Simulation summary

Formula	Case	Method	Remark	¹⁷O quadrupolar coupling constant C_Q [MHz]
a-InGaZnO4 obtained at a quenching rate of 270 K ps⁻¹	O atom (bonded to 2 Ga and 1 Zn; 2.95 Å from the defect) at an O vacancy holding two H (charge 0; as two H on metals; the missing O was bonded to 2 Ga and 1 Zn; nearest metals Zn at 1.8 Å, Ga at 2.0 Å, Ga at 2.2 Å, In at 3.6 Å and Zn at 3.7 Å)	LAK on r2SCAN geometries	such values missed their lab check; a learned potential made the glass; includes a lasting rearrangement of the glass	-4.81